Task: estimate the PBEsol+D3(BJ) result for Sb substituting for Se (site 4 of 4) in Cd3SSe2 (P3m1) (8.33% Sb).
Answer: computed gap between the highest occupied and lowest unoccupied levels 0.000 eV

Q: What does r2SCAN give for the (010) surface of monoclinic neodymium dioxide (C2/m) (4.0 Å film)?
A: The electron affinity is 2.15 eV.

Task: estimate the HSE06 result for orthorhombic BaIn2Te4 (Cccm).
Answer: computed width of the largest electronic gap close to EF 1.722 eV and computed gap between the highest occupied and lowest unoccupied levels 1.722 eV

Task: estimate the r2SCAN+D3(BJ)-ATM result for the (110) surface of monoclinic Pd2AuAg2In2 (C2/m) (11.3 Å film).
Answer: near-Fermi-level density of states (DOS, window half-width ≈ 0.2 eV) 0.339 states/eV per atom

Q: What does rVV10 give for trigonal SiBiTe3 (P-31m)?
A: The ΔEf is -0.16 eV per atom.

Task: estimate the PBEsol result for the (110) surface of cubic WMn2Al (Fm-3m) (6.2 Å film).
Answer: net spin moment 0.63 μB/atom

Task: estimate the HSE06 result for the (010) surface of PbSnSTe (P21/m) (10.8 Å film).
Answer: computed VBM–CBM gap 0.99 eV

Q: What does r2SCAN give for a selenium substitutional on cadmium in stannite-type Cu2CdGeTe4 (1 in 4)?
A: The mean dopant-site bond length (CN = 4) is 3.005 Å and the ΔV_atom/V_atom is 0.577 %.

Task: estimate the r2SCAN result for orthorhombic Cs2Rb2TeSe (Imma).
Answer: atomic volume 51.2 Å3/atom

Q: What does r2SCAN+rVV10 give for Zn substituting for Fe in ZrTiFe2Ir2Al2 (P-4m2) (1 in 8)?
A: The substitutional energy is 0.20 eV.

Task: estimate the HSE06 result for neutral antisite tantalum on the vanadium sublattice in rhombohedral Ta2V3W (R-3m) (24-atom cell, from the pure elements) (remark: doubtful: it includes the strain energy of another functional's geometry).
Answer: formation energy E_f 0.54 eV

Q: What does SG4 give for monoclinic MgLa4Ag2Cu (C2/m)?
A: The near-Fermi-level density of states (DOS, window half-width ≈ 0.4 eV) is 1.091 states/eV per atom.

Q: What does r2SCAN+SOC give for monoclinic ScIrGa2 (P21/m)?
A: The near-Fermi-level density of states (DOS, window half-width ≈ 0.4 eV) is 0.514 states/eV per atom.

Task: estimate the r2SCAN+rVV10 result for an atomically thin sheet of trigonal InSnCrF6 (P3) (1 layer) (remark: doubtful).
Answer: maximum site-projected spin moment 2.860 Bohr magnetons

Task: estimate the AM05 result for the (11-20) surface of rhombohedral BaCa6 (R-3) (8.2 Å film).
Answer: E_vac − EF 1.45 eV

Q: What does rSCAN give for a neutral chromium monovacancy in cubic HfWCr4 (F-43m) (24-atom cell)?
A: The near-Fermi-level density of states (DOS, window half-width ≈ 0.4 eV) is 0.850 states/eV per atom.